Calculated properties

We ran MACE-MPA-0 (machine-learned potential) on RbCuTiPN (space group Pmm2, No. 25) and found that its mixing energy relative to RbCuTiN2 and RbCuTiP2 in the P-4m2 structure is 43.60 meV/atom.